Simulation summary

PBE+D3(BJ) run on InGa5Te6 [#8], sheet, 2 layers finished: ionisation energy = 4.89 eV
PBEsol run on MnP-type NiGe(001) surface, 11.7 Å film finished: electron work function = 4.34 eV
HSE06@PBE run on Na2PdC2(11-20) surface [#164], 4.5 Å film finished: electron affinity (EA) = 1.82 eV
PBEsol run on HfNiSi2(100) surface [#31], 7.7 Å film finished: mean NN distance = 2.405 Å, vertical distance between the film's topmost and bottommost nuclei = 6.032 Å, smallest interatomic separation = 2.277 Å
LDA run on SnSi3C4(11-20) surface [#156], 8.0 Å film (remark: doubtful: it includes the strain energy of another functional's geometry) finished: γ_surf = 2.45 J m⁻²
PBE run on YAl3N4(100) surface [#12], 9.9 Å film finished: γ_surf = 1.85 J m⁻²
r2SCAN+rVV10 run on ZrHf3O8 [#10], substitutional Cl impurity at the O site (ClO) (site 3 of 4), 1 in 16 (remark: doubtful: it includes the strain energy of another functional's geometry) finished: ΔE_sub = 4.67 eV
RPBE run on Ba2PbTiO6 [#8], neutral Ba-site vacancy (VBa), 30-atom cell, from the pure elements (remark: doubtful: it includes the strain energy of another functional's geometry) finished: formation enthalpy = 7.91 eV
PBE run on NaMnO2 [#2], substitutional Pt impurity at the Mn site (PtMn), 1 in 8 finished: unit-cell edge length a = 2.864 Å, lattice parameter b = 3.378 Å, unit cell dimension c = 5.561 Å, doped-site bond distance d_avg, averaged over the 4 nearest neighbours = 2.036 Å, per-atom volume change ΔV/V0 = 4.632 %
PBEsol run on CeNi2Ge2(100) surface [#139], 8.2 Å film finished: γ_surf = 1.59 J m⁻²
PBE run on Sc2Ni2In(100) surface [#127], 10.6 Å film (remark: doubtful) finished: density of states within about 0.2 eV of the Fermi energy = 0.645 states/eV per atom
HSE06 run on ScBi2FeO6 [#146] (remark: not the ground state) finished: highest spin moment of any atom = 4.195 μB